Computed values

Within Tersoff (force field), Ge3Si (P-4m2) (+1.5% uniaxial strain along [100]) is found to have an energy relative to the unstrained cell of 2.211 meV/atom and a uniaxial stress, positive in tension of 2.158 GPa. the indium gallium arsenide InGaAs2 (No. 156) ((10-10)-plane biaxial strain: -1%) was studied in DFT (PBE), where its energy relative to the unstrained cell equals 2.028 meV/atom and its mean in-plane stress, positive in tension equals -1.157 GPa. Within SevenNet-l3i5 (machine-learned potential), the magnesium zinc oxide Mg6ZnO7 (No. 12) ((100)-plane biaxial strain: -1%) is found to have an energy relative to the unstrained cell of 1.974 meV/atom and a mean in-plane stress, positive in tension of -3.293 GPa. Within PET-MAD-S 1.6 (machine-learned potential), wurtzite SeZn ((0001)-plane biaxial strain: +1%) is found to have an energy relative to the unstrained cell of 1.718 meV/atom and a mean in-plane stress, positive in tension of 1.195 GPa. Within rigid-ion Morse (force field), Ge3O8Sn (No. 12) ((001)-plane biaxial strain: -1%) is found to have an energy relative to the unstrained cell of 2.992 meV/atom and a mean in-plane stress, positive in tension of -4.829 GPa. Within PET-OMAD-S (machine-learned potential), AlAsGa2P2 (No. 156) ((0001)-plane biaxial strain: -3.6%) is found to have an energy relative to the unstrained cell of 30.25 meV/atom and a mean in-plane stress, positive in tension of -6.702 GPa. Within DFT (PBEsol), intermetallic MnSn2 (No. 140) (-2.25% (100) biaxial strain, out-of-plane dimension fixed) (remark: doubtful) is found to have an energy relative to the unstrained cell of 16.15 meV/atom. Within DFT (PBEsol), cubic O3W (+1% (001) biaxial strain, out-of-plane dimension fixed) is found to have an energy relative to the unstrained cell of 5.561 meV/atom and a mean in-plane stress, positive in tension of 6.503 GPa. cubic perovskite SrCoO3 (Pm-3m) (+1% biaxial strain in the (111) plane) was studied in SevenNet-l3i5 (machine-learned potential), where its energy relative to the unstrained cell equals 1.460 meV/atom and its mean in-plane stress, positive in tension equals 2.014 GPa. Mn3FeSi4 (R3) (+4.5% shear strain between [0001] and [11-20]) was studied in SevenNet-l3i5 (machine-learned potential), where its energy relative to the unstrained cell equals 5.189 meV/atom and its shear stress equals 3.231 GPa. CGe3 (No. 12) ((010)-plane biaxial strain: +1%) was studied in SevenNet-0 (machine-learned potential), where its energy relative to the unstrained cell equals 0.705 meV/atom and its mean in-plane stress, positive in tension equals 0.615 GPa. BaPbSeTe (No. 160) (+1% [0001] uniaxial strain) was studied in RPBE, where its energy relative to the unstrained cell equals 0.372 meV/atom and its uniaxial stress, positive in tension equals 0.335 GPa. Within DFT (PBE), Sc4InN5 (R-3m) (-3% biaxial strain in the (0001) plane) (remark: doubtful) is found to have an energy relative to the unstrained cell of 32.37 meV/atom. Within PET-OMat-S+D3(BJ) (machine-learned potential), BiO2TeY (No. 107) (+2.4% [100] uniaxial strain) is found to have an energy relative to the unstrained cell of 7.808 meV/atom and a uniaxial stress, positive in tension of 4.383 GPa. tetragonal Mn2Sb (No. 129) (+1.5% [001] uniaxial strain) was studied in PET-OMat-S (machine-learned potential), where its energy relative to the unstrained cell equals 1.790 meV/atom and its uniaxial stress, positive in tension equals 2.215 GPa. the strontium calcium titanium oxide Sr7CaTi8O24 (No. 221) ((111)-plane biaxial strain: +1%) was studied in rigid-ion Morse (force field), where its energy relative to the unstrained cell equals 2.767 meV/atom and its mean in-plane stress, positive in tension equals 3.628 GPa. Within PET-MAD-S 1.6 (machine-learned potential), HfO4Si (No. 216) (-2.25% (001) biaxial strain, out-of-plane dimension fixed) is found to have an energy relative to the unstrained cell of 17.07 meV/atom and a mean in-plane stress, positive in tension of -5.544 GPa. Within DFT (PBE), AlB3N4 (No. 156) ((11-20)-plane biaxial strain: -2%) is found to have an energy relative to the unstrained cell of 15.14 meV/atom and a mean in-plane stress, positive in tension of -16.53 GPa. Within CHGNet 0.3.0 (machine-learned potential), C3NTi4 (No. 166) (+2.4% (0001) biaxial strain, out-of-plane dimension fixed) is found to have an energy relative to the unstrained cell of 20.09 meV/atom and a mean in-plane stress, positive in tension of 12.33 GPa. Ga2NP (No. 156) ((0001)-plane biaxial strain: -1.5%) was studied in r2SCAN+rVV10 (remark: doubtful: it includes the strain energy of another functional's geometry), where its energy relative to the unstrained cell equals -4.136 meV/atom. 3R-S2W (No. 160) ((0001)-plane biaxial strain: -1.5%) was studied in DFT (LDA), where its energy relative to the unstrained cell equals 7.685 meV/atom and its mean in-plane stress, positive in tension equals -4.977 GPa. Within DFT (PBEsol), zinc blende HgSe (No. 216) (+4.5% (001) biaxial strain, out-of-plane dimension fixed) is found to have an energy relative to the unstrained cell of 34.97 meV/atom and a mean in-plane stress, positive in tension of 3.908 GPa. An isolated sheet of Sb4Se3Te3 (+1.5% in-plane biaxial strain) was studied in CHGNet 0.3.0 (machine-learned potential), where its energy relative to the unstrained cell equals 1.472 meV/atom and its mean in-plane stress, positive in tension equals 0.221 N/m. CuAu-ordered GaAlAs2 (P-4m2) (+3% uniaxial strain along [100]) was studied in GFN1-xTB (tight binding), where its energy relative to the unstrained cell equals 4.548 meV/atom and its uniaxial stress, positive in tension equals 2.059 GPa.